{"formula": "Zn5Au2Ca(0 1 0) slab", "sg": "#71", "case": "film thickness 11.1 Å", "xc": "vdW-DF-C09", "remark": "doubtful: it includes the strain energy of another functional's geometry", "E_surf [J/m^2]": 1.41}
{"formula": "KNaTeBr6", "sg": "P312", "case": "(11-20) surface, 14.7 Å film", "xc": "PBEsol", "E_surf [J/m^2]": 0.21}
{"formula": "Au4Y2Mg3(10-10) slab", "sg": "#164", "case": "film thickness 4.1 Å", "xc": "r2SCAN+D3(BJ)", "E_surf [J/m^2]": 1.32}
{"formula": "Ni3P(0 0 1) slab", "sg": "#63", "case": "film thickness 9.9 Å", "xc": "LDA", "remark": "doubtful: it includes the strain energy of another functional's geometry", "E_surf [J/m^2]": 2.40}
{"formula": "CoZrGe(0 0 1) slab", "sg": "#129", "case": "film thickness 12.8 Å", "xc": "PBEsol", "E_surf [J/m^2]": 1.48}
{"formula": "Au3Ca2Sr(1 0 1) slab", "sg": "#123", "case": "film thickness 10.3 Å", "xc": "PBEsol", "E_surf [J/m^2]": 0.87}
{"formula": "Ga4V2Sc(1 0 1) slab", "sg": "#139", "case": "film thickness 12.0 Å", "xc": "r2SCAN+D3(BJ)-ATM", "remark": "doubtful: it includes the strain energy of another functional's geometry", "E_surf [J/m^2]": 1.89}
{"formula": "GaCoRhNb(1 1 0) slab", "sg": "#216", "case": "film thickness 6.4 Å", "xc": "HSE06", "remark": "doubtful: it includes the strain energy of another functional's geometry", "E_surf [J/m^2]": 2.41}